{"compound": "Pt atom dissolved interstitially in amorphous Si3N4", "system": "in charge state 0, mean value across supercells", "method": "HSE06 on r²SCAN geometries", "remark": "not checked against measurements; a learned potential made the glass; the guest binds to a flaw of the glass in some cells; a lower path may be missing; the glass settles at the lowest site, which raises the barrier", "barrier to migrate 10 Å from its lowest site [eV]": 3.81}